| compound | symmetry | case | functional | result |
|---|---|---|---|---|
| SrFeCr2O8 | P-3m1 | +1% [11-20] uniaxial strain | mTASK | density of electronic states g(E) within roughly 0.4 eV on either side of the Fermi level 0.264 states/eV per atom; spin polarization near the Fermi level -99.96 %; maximum local spin moment 4.129 μ_B |
| TaW3S5Se3 | Cm | +1% biaxial strain in the (100) plane | GFN1-xTB (tight binding) | density of electronic states g(E) within roughly 0.4 eV on either side of the Fermi level 0.415 states/eV per atom |